Computed values

Calculations on P4/nmm LaCuOS(102) on P21/m Bi2In4S9(001) with r2SCAN+rVV10 yield an interface separation energy of 1.05 J m-2, a shortest interatomic distance across the interface of 2.12 Å and an interface dipole (ID) of -1.01 eV.